| formula | symmetry | case | theory | remark | result |
|---|---|---|---|---|---|
| amorphous Ta₂O₅ with 4.7 OH/nm² | - | reaction O-H* + AlMe2Cl → O-AlMeCl* + CH4 (first ligand exchange), 1.27 nm² surface cell | RPBE//r2SCAN+rVV10 | r2SCAN+rVV10 missed its lab check on barriers; one patch of a glass that a learned potential made | relative energy of the transition state (zero = separated reactants) -0.52 eV; energy barrier of the reverse surface reaction, from adsorbed products 0.83 eV |
| amorphous Si3N4 with 4.3 NH2 and 4.3 NH per nm² | - | (cyclopentadienyl)tris(dimethylamido)hafnium adsorbed on a full inhibitor layer of pivalic acid (bound by tBuCOOH + NH2* → C5H9O2* + NH3; 3.4 per nm²), less one molecule per cell,, 1.16 nm² cell | transition-state theory on HSE06-D3(BJ)//r2SCAN+rVV10 | not checked against measurements; one patch of a glass that a learned potential made; the slab has a lower form; with estimated vibrations | Arrhenius activation energy for molecular desorption (250 °C) 0.75 eV; 150 °C rate constant for desorption as the intact molecule, as log10(k/s⁻¹) 10.2; 250 °C rate constant for desorption as the intact molecule, as log10(k/s⁻¹) 11.9; 350 °C rate constant for desorption as the intact molecule, as log10(k/s⁻¹) 13.0 |
| bare Si(100), with buckled dimers (p(2×2)) | - | O atom (in C4H10AlO; bonded to C and Al, and to Si of the surface) of reacted AlMe2(OiPr) (split into C4H10AlO (on Si) and CH3 (on Si)), coverage 0.85 per nm² | HSE06 ΔSCF on r2SCAN+rVV10 geometries | not checked against measurements; other products may be lower | O 1s core-level shift with respect to O bound to C and Al in gaseous dimethylaluminum isopropoxide 1.39 eV |
| amorphous TiO₂ with 4.1 OH/nm² | - | reaction O-[C5H13O2Si]* + MoO2Cl2 → O-MoOCl2(O[C5H13O2Si])* at a full inhibitor layer of trimethoxy(propyl)silane (bound by Si(nPr)(OMe)3 + H* → SiC5H13O2* + CH4O; 2.0 per nm²), less one molecule per cell,, 1.46 nm² supercell | HSE06-D3(BJ)//r2SCAN+rVV10 | not checked against measurements; one patch of a glass that a learned potential made; other bonds change too | reaction energy with the products still adsorbed, referenced to the separated reactants -0.85 eV |
| RuCl₂(CO)₂ on O-precovered Ru(0001) (9.8 O/nm²) | - | surface cell area 1.02 nm² | rev-vdW-DF2 | this method missed its lab check on clean surfaces | ΔE_form, energy zero set by solid Ru and CH₄, H₂O, HCl and H₂ gases 2.30 eV; change in adsorption energy relative to the clean surface (positive = weaker binding) 2.48 eV |
| Pt(MeCp)Me3 adsorbed on bare Si0.5Ge0.5(100), with buckled dimers (p(2×2)) | - | coverage 0.82 × 10¹⁴ cm⁻², molecular state | r2SCAN+rVV10 | partly dissociated, with a bond stretched by over 18%; one random arrangement of the alloy; at best metastable, as a reacted form is lower in r2SCAN+rVV10 | slab deformation energy 0.63 eV; deformation energy of the adsorbate 3.09 eV; ΔE_int of the deformed adsorbate and slab -5.66 eV; nonlocal dispersion contribution to the adsorption energy -0.59 eV |
| gaseous SiF2(NH3) | - | name: amminedifluorosilicon | ωB97M-V//ωB97X-D3(BJ) | - | contribution of silicon 3s atomic orbitals to the molecular orbital that loses an electron on vertical ionization 45 %; contribution of silicon 3p atomic orbitals to the molecular orbital that loses an electron on vertical ionization 28 %; contribution of fluorine 2p atomic orbitals to the molecular orbital that loses an electron on vertical ionization 15 %; contribution of nitrogen 2p atomic orbitals to the molecular orbital that loses an electron on vertical ionization 6 %; root-mean-square radius of the orbital emptied on vertical ionisation 1.6 Å |
| Pca2_1 ZrO₂ (101) slab in vacuum (8 cation layers) | - | polar axis ∥ c, biaxial strain ε = -3%, uncapped, P+ and P− faces as in the as-cut film | r2SCAN+rVV10 | not checked against measurements; the film left that phase as it relaxed, and what it became depends on the search | excess stress per surface in the direction of the 4.91 Å cell edge (positive values tensile) -1.06 N/m; surface excess stress per side of the slab, at right angles to the 4.91 Å cell axis (negative if compressive) 17.06 N/m; absolute excess shear stress per surface along the 4.91 Å lattice vector 0.03 N/m |
| HMe-amd adsorbed on Ru/Si-terminated CsCl-type RuSi(110) | - | HMe-amd: N,N'-dimethylacetamidine | rev-vdW-DF2 | - | zero-point energy change on adsorption (ΔZPE) 0.04 eV; net adsorbate charge (Bader partitioning of the electron density) 0.07 e; adsorption-induced work function shift Δφ for a surface area of 0.97 nm² per adsorbate -1.63 eV; highest adsorbate normal-mode frequency (harmonic approximation) 3111 1/cm |
| adsorbate-free Mo(110) | - | Si atom (in ClH2Si; bonded to 2 H and Cl, and to 3 Mo of the surface) of the adsorbed product of the step SiH2Cl2 → SiH2Cl* + Cl*, 0.89 nm⁻² coverage | r2SCAN on r2SCAN+rVV10 geometries | the product may have lower forms | Q_Bader of Si (ground state) 1.22 e; net Bader charge of the core-ionized silicon atom, core-hole charge included 0.32 e; adsorbate Bader electron gain in the core-hole state (overstates charge transfer) 1.10 |
| amorphous InGaZnO₄ generated with a cooling rate of 270 K/ps | - | O atom (bonded to 2 In and 2 Zn; 3.32 Å from the defect) at an O vacancy holding two H (charge +2; as one H on metal and a hydroxyl; the missing O was bonded to 1 In, 1 Ga and 2 Zn; nearest metals Ga at 1.8 Å, Zn at 2.1 Å, In at 2.3 Å, Zn at 2.5 Å and Zn at 3.3 Å) | r2SCAN meta-GGA | such values missed their lab check; a learned potential made the glass | ¹⁷O quadrupolar coupling constant C_Q 2.53 MHz; quadrupolar asymmetry parameter ηQ 0.39 |
| Zn₄SeS₃ | P4̄3m, #215 | antimony-on-selenium substitution (Sb_Se), ordered alloy | DD-RSH-CAM | - | shortest Sb–Zn bond length, q = -1 2.50 Å; displacement of Sb from the lattice site in charge state -1 0.01 Å |